Calculated properties

compound	space group	case	theory	calculated band gap E<sub>g</sub> [eV]	experimental value
In3GaP3As	Cm	+2.4% biaxial strain in the (001) plane	DSH	0.92	-
LuScB<sub>4</sub>	Pmmm, orthorhombic	-	HISS	0.00	-
Ga<sub>2</sub>Se<sub>2</sub>Te	I4<sub>1</sub>md, tetragonal	biaxially strained by +4.5% in the (100) plane	HSE06	2.13	-
Rb2SnBrI3	Immm	-	evGW@r2SCAN	2.10	-
rock-salt YN	Fm-3m	+3.6% shear strain between [001] and [110]	M08-HX	3.31	unstrained YN (Fm-3m): band gap = 1.5 eV
AgAuSe	P2<sub>1</sub>/m, monoclinic	-	HSE06	1.56	-
Ti<sub>2</sub>TaAl<sub>3</sub>	Cmmm, orthorhombic	-	HISS	0.00	-
MoHfSe4	C2/m, No. 12	-	HISS	0.00	-